Computed values

R-3m Bi2Te2S(0001) on P21/c CaTiSiO5(100) by r2SCAN+rVV10 with HSE06 band edges => band offset VBM(Bi2Te2S) − VBM(CaTiSiO5) 2.86 eV, band offset CBM(Bi2Te2S) − CBM(CaTiSiO5) -1.64 eV
TiN(100)/AgScO2(01-12) contact by r2SCAN+rVV10 with HSE06 band edges (remark: this method failed a lab check: a barrier's change between two metals on one substrate) => n-type Schottky barrier 0.451 eV, p-type Schottky barrier 3.07 eV
Ag(111) in contact with X1 oxyorthosilicate-structured La2SiO5(−101) by r2SCAN+rVV10 with HSE06 band edges => n-type Schottky barrier 2.93 eV
Ta2O5(100) with a Ta2Si(112) overlayer by r2SCAN+rVV10 (remark: this method failed a lab check: work of separation) => work of separation 2.03 J/m^2
CuScS2(11-20) with a BaZrO3(110) overlayer by r2SCAN+rVV10 => work of separation 1.42 J/m^2, smallest cross-interface atomic separation 2.00 angstrom, interfacial dipole -1.45 eV
monolayer ZrSSe stacked on monolayer HfNI by r2SCAN+rVV10 with HSE06 band edges (remark: this method failed a lab check: barrier for holes) => band offset VBM(HfNI) − VBM(ZrSSe) 1.07 eV
Pt2Si(100)/Ba3P4(110) contact by r2SCAN+rVV10 with HSE06 band edges (remark: this method failed a lab check: a barrier's change between two metals on one substrate) => n-type Schottky barrier 0.309 eV, p-type Schottky barrier 0.761 eV
P63/m Ba4Ta2O9(0001) on I-42d CuInS2(101) by r2SCAN+rVV10 => work of separation 0.576 J/m^2, smallest cross-interface atomic separation 1.89 angstrom, interfacial dipole -2.29 eV